SevenNet-l3i5 (machine-learned potential) gives Cs2SiCl5F (I4mm, #107) an E_f of -1.84 eV/atom.
DFT (LDA) predicts that an Al_Mg center in half-Heusler MgCuSn (1 in 8) (remark: doubtful: it includes the strain energy of another functional's geometry) has a substitution energy of 0.20 eV.
DFT-PBE gives BaNbO3 (R-3m) a DOS near E_F (about ±0.4 eV) of 0.263 states/eV per atom.
DFT (LDA) gives In6SbP3As2 (P3m1, #156) a theoretical band-gap energy of 0.00 eV.